Simulation summary

FeNiK2O4 in #82, start: HSE06 | DFT (HSE06) | band gap of the HSE06 run from which G0W0 starts: 3.04 eV